Computed values

| Formula | Symmetry | Case | Method | Remark | Smallest-magnitude principal value of the ⁹¹Zr hyperfine tensor [MHz] | ⁹¹Zr principal hyperfine coupling constant of intermediate magnitude [MHz] | ⁹¹Zr principal hyperfine coupling constant of largest magnitude [MHz] |
|---|---|---|---|---|---|---|---|
| monoclinic ZrO2 | P21/c | W on Zr's site, charge 0, spin 1, about C1 symmetry, nucleus: Zr with 7 O at 2.05 to 2.28 Å, 3.44 Å from the atom with the most spin | HSE | hardly checked against measurements for such a metal; the isotropic part is numerically unsure by about 3 MHz; the isotropic part lacks core polarization | -4.20 | -4.82 | -5.62 |
| zircon (O4SiZr) | - | F-on-O substitution (F_O), charge 0, spin 1/2, about Cs symmetry, nucleus: Zr with 7 O at 2.12 to 2.34 Å, with the most spin | HSE | hardly checked against measurements for such a metal; this charge is never the stable one; much of the isotropic part may be the PAW potential's error; the isotropic part is numerically unsure by about 3 MHz; the orbital term is left out, and may be large; the isotropic part lacks core polarization | 77.5 | 114 | 165 |